Calculated properties

rutile SnO2 (P42/mnm), vacancy of O, charge +1, spin 1/2, about C2v symmetry, nucleus: Sn with 5 O at 1.98 to 2.04 Å, 3.98 Å from the atom with the most spin by DD-PBE0 on HSE06 geometries → Voronoi atomic spin population ρ 0.098 electrons
silicon, complex of a substitutional Ga impurity and a substitutional Sn impurity, charge 0, spin 1/2, about C3v symmetry, nucleus: Si with 4 Si at 2.35 to 2.36 Å, 5.94 Å from the atom with the most spin, mean of 3 alike by PBEsol on HSE06 geometries (remark: probably depends on the cell's size) → Voronoi atomic spin population ρ 0.011 electrons
zinc blende Si0.5Ge0.5 (F-43m, #216), interstitial Cu, an ordered alloy, charge 0, spin 1/2, about Td symmetry, nucleus: Si with 4 Ge at 2.41 to 2.44 Å and 1 Cu at 2.45 Å, 2.45 Å from the atom with the most spin, mean of 4 alike by HSE06 hybrid DFT (remark: probably depends on the cell's size) → Voronoi atomic spin population ρ 0.019 electrons, s-orbital spin population in the atom's PAW sphere 0.003 electrons, d-projected spin magnetization within the atom's PAW sphere 0.004 electrons
4H-SiC (P63mc), Ni on Si's site, 4H polytype, charge 0, spin 1, on the hexagonal site of Si, about Cs symmetry, nucleus: Si with 4 C at 1.87 to 1.89 Å, 3.11 Å from the atom with the most spin, mean of 2 alike by PBEsol on HSE06 geometries → Voronoi atomic spin population ρ 0.018 electrons
monoclinic hafnium oxide, complex of a F atom occupying an O lattice site and interstitial H, charge -1, spin 1/2, on the O site with 3 Hf at a mean 2.08 Å, about C1 symmetry, nucleus: Hf with 6 O at 2.10 to 2.20 Å and 1 F at 2.19 Å, with the most spin by r²SCAN on HSE06 geometries (remark: this charge is never the stable one) → Voronoi atomic spin population ρ 0.227 electrons
gallium arsenide, missing Ga atom, charge 0, spin 3/2, about C3v symmetry, nucleus: As with 4 Ga at 2.45 to 2.47 Å, 4.02 Å from the atom with the most spin, mean of 3 alike by DD-PBE0 on HSE06 geometries → Voronoi atomic spin population ρ 0.043 electrons
rutile germanium dioxide, missing Ge atom, charge 0, spin 1, about Cs symmetry, nucleus: Ge with 6 O at 1.78 to 2.13 Å, 2.83 Å from the atom with the most spin by HSE06 hybrid DFT (remark: a lower, rearranged state exists; the state is in doubt; the ground state is unsure) → Voronoi atomic spin population ρ 0.011 electrons, l = 1 component of the spin population in the atom's PAW sphere 0.004 electrons, d-projected spin magnetization within the atom's PAW sphere 0.005 electrons
α-quartz SiO2 (P3221), C on Si's site next to Ga on Si's site, charge 0, spin 1/2, about C1 symmetry, nucleus: Si with 4 O at 1.61 to 1.62 Å, 3.52 Å from the atom with the most spin by PBEsol on HSE06 geometries → Voronoi atomic spin population ρ 0.000 electrons
ordered Hf0.5Zr0.5O2 (Pc, #7), La atom occupying a Hf lattice site, polar orthorhombic phase, Hf and Zr in alternate (001) planes, charge +2, spin 3/2, about C1 symmetry, nucleus: Hf with 7 O at 2.01 to 2.20 Å, 2.19 Å from the atom with the most spin by PBEsol on HSE06 geometries (remark: a lower, rearranged state exists; the defect's images may have set the spin's place) → Voronoi atomic spin population ρ -0.015 electrons
bixbyite indium oxide, complex of a Si atom occupying an In lattice site and an O self-interstitial, charge +2, spin 1/2, on the In site with 6 O at a mean 2.19 Å, about C1 symmetry, nucleus: Si with 6 O at 1.73 to 1.92 Å, part of the defect, 1.87 Å from the atom with the most spin by DD-PBE0 on HSE06 geometries → Voronoi atomic spin population ρ -0.007 electrons
indium phosphide, missing In atom, charge 0, spin 1/2, about Cs symmetry, nucleus: P with 4 In at 2.54 to 2.60 Å, 2.6 Å from the atom with the most spin, mean of 2 alike by r²SCAN on HSE06 geometries (remark: a lower, rearranged state exists; the state is in doubt) → Voronoi atomic spin population ρ 0.064 electrons
anatase TiO2 (I41/amd), Fe on Ti's site, charge +1, spin 3/2, about D2d symmetry, nucleus: Ti with 6 O at 1.91 to 2.01 Å, 3.8 Å from the atom with the most spin, mean of 4 alike by PBEsol on HSE06 geometries (remark: a lower, rearranged state exists) → Voronoi atomic spin population ρ 0.005 electrons
monoclinic zirconia (P2_1/c, #14), F atom occupying an O lattice site, charge 0, spin 1/2, on the O site with 3 Zr at a mean 2.09 Å, about C1 symmetry, nucleus: Zr with 6 O at 2.09 to 2.29 Å and 1 F at 2.22 Å, with the most spin by PBEsol on HSE06 geometries → Voronoi atomic spin population ρ 0.242 electrons
beta-silicon nitride, complex of a C atom occupying a Si lattice site and a C atom occupying a Si lattice site, charge -1, spin 1/2, about C1 symmetry, nucleus: Si with 4 N at 1.63 to 1.80 Å, 2.98 Å from the atom with the most spin by PBEsol on HSE06 geometries (remark: this charge is never the stable one) → Voronoi atomic spin population ρ 0.014 electrons
α-alumina, In atom occupying an Al lattice site, charge +1, spin 1/2, about C1 symmetry, nucleus: Al with 6 O at 1.85 to 1.97 Å, 3.33 Å from the atom with the most spin by r²SCAN on HSE06 geometries → Voronoi atomic spin population ρ -0.002 electrons
carbon (Fd-3m, #227), complex of the vacancy and the vacancy, charge +1, spin 1/2, about Cs symmetry, nucleus: C with 3 C at 1.49 to 1.51 Å, with the most spin, mean of 2 alike by r²SCAN on HSE06 geometries (remark: may be spin-contaminated) → Voronoi atomic spin population ρ 0.420 electrons